Simulation summary

[LDA+U] KNa2O4V (space group I-42m, No. 121), under 5 GPa: calculated electronic band gap = 4.01 eV
[PBEsol] chalcopyrite As2MgSi, (100) in-plane biaxial strain of -0.8%: average volume per atom = 23.2 Å³/atom
[HSE06] CuF6Sn (space group P-1, No. 2): lowest optical phonon frequency at Γ (imaginary shown as negative) = 78.40 cm-1
[PBEsol] ClI2Li3 (space group Imm2, No. 44), (001) in-plane biaxial strain of -0.75%: average volume per atom = 27.3 Å³/atom
[HISS] AuLuPtRh (space group Pmmm, No. 47): bulk modulus K = 174 GPa
[rVV10] Mo2O8W (space group P-3m1, No. 164), +3% biaxial strain in (0001), no Poisson relaxation: density of electronic states g(E) within roughly 0.4 eV on either side of the Fermi level = 0.328 states/eV per atom, strain energy per atom = 16.60 meV/atom, ⟨σ∥⟩ (tension positive) = 5.389 GPa
[MACE-MPA-0 (machine-learned potential)] MoTiZr (space group I4mm, No. 107): Hill shear modulus = 29.39 GPa, modulus of elasticity (Hill average) = 81.31 GPa, second-order elastic constant C11 = 197.0 GPa, second-order elastic constant C12 = 75.03 GPa, second-order elastic constant C13 = 86.98 GPa, second-order elastic constant C33 = 156.5 GPa
[GW (G₀W₀@r2SCAN)] YCuSe2 (space group C2/m): calculated electronic band gap = 1.84 eV
[rVV10] HfPt2SSe5 (space group P3m1, No. 156): calculated electronic band gap = 0.00 eV
[LDA] N2Nb3 (space group R-3c, No. 167): average volume per atom = 12.2 Å³/atom
[PBEsol] KNaS (space group Pnma) (remark: without LO-TO splitting): ω_max(Γ) = 332 cm-1
[HSE03] B2 InRh: calculated electronic band gap = 0.00 eV
[r2SCAN] ordered ScZr0.5Ti0.5In (space group P-3m1, No. 164) (remark: doubtful: the reference from which the result counts may be unsound): excess enthalpy over a mechanical mixture of P63/mmc ScZrIn and P63/mmc ScTiIn = -17.48 meV/atom
[LDA] Mg3Sc4Rh (space group P4/mmm): density of electronic states g(E) within roughly 0.2 eV on either side of the Fermi level = 1.033 states/eV per atom, largest atomic spin magnetic moment = 0.000 μB
[vdW-DF3-opt2] ZrCuIn (space group P63mc): ΔHf = -0.26 eV atom⁻¹
[r2SCAN+D3(BJ)] ordered Hf3Te0.5Se1.5 (space group Amm2, No. 38), (001) in-plane biaxial strain of +1%: density of electronic states g(E) within roughly 0.2 eV on either side of the Fermi level = 0.331 states/eV per atom, strain energy per atom = 3.537 meV/atom, ⟨σ∥⟩ (tension positive) = 2.492 GPa